{"formula": "RbRhP", "sg": "P4/nmm", "xc": "DFT (r2SCAN)", "current spin polarisation (positive for majority spin) [%]": 0.0, "smallest unscreened plasma frequency for any polarisation direction [eV]": 0.92, "largest principal plasma frequency [eV]": 3.68, "ρ0λ [10⁻¹⁶ Ω m²]": 24.3, "ρλ along the best axis [10⁻¹⁶ Ω m²]": 16.8, "worst-axis ρλ product [10⁻¹⁶ Ω m²]": 232.0}